DFT results

DFT (r2SCAN) gives Cu2La3Ge4 in C2/m a room-temperature resistivity of 69 micro-ohm cm.

DFT (PBEsol) gives RuLaSi in P4/nmm a room-temperature resistivity of 43 micro-ohm cm.

DFT (r2SCAN) predicts that Cu2KSe2 in I4/mmm has a room-temperature resistivity of 46 micro-ohm cm.

DFT (PBEsol) predicts that TbZrPt6 in P4/mmm has a room-temperature resistivity of 11 micro-ohm cm.

DFT (r2SCAN) gives SnGaAu in P4/nmm a room-temperature resistivity of 18 micro-ohm cm.

DFT (PBEsol) predicts that Sc2BiO2 in I4/mmm has a room-temperature resistivity of 35 micro-ohm cm.

DFT (PBEsol) gives Ru4Ti3Si in P4/mmm a room-temperature resistivity of 15 micro-ohm cm.

DFT (r2SCAN) gives Sc3CO2 in C2/c a room-temperature resistivity of 13 micro-ohm cm.

DFT (r2SCAN) gives CuNi3Er3 in Cmcm a room-temperature resistivity of 46 micro-ohm cm.

DFT (r2SCAN) gives Ga4Cu4Hf3 in Immm a room-temperature resistivity of 27 micro-ohm cm.

DFT (r2SCAN) predicts that Zr3Y5N8 in R-3m has a room-temperature resistivity of 15 micro-ohm cm.

DFT (r2SCAN) gives Al9Pt3Ca2 in Cmcm a room-temperature resistivity of 20 micro-ohm cm.

DFT (PBEsol) predicts that D022 Ni3V has a room-temperature resistivity of 14 micro-ohm cm.

DFT (PBEsol) predicts that InTiNi2 in Fm-3m has a room-temperature resistivity of 62 micro-ohm cm.

DFT (r2SCAN) predicts that Al2WV3C2 in P3m1 has a room-temperature resistivity of 20 micro-ohm cm.

DFT (r2SCAN) gives V5C2 in C2/c a room-temperature resistivity of 74 micro-ohm cm.